{"formula": "Ir(100) + 13.6 O/nm² (adsorbed on the bare surface)", "case": "surface unit cell of 1.18 nm²", "xc": "r2SCAN+rVV10", "broken backbonds per supercell": 0}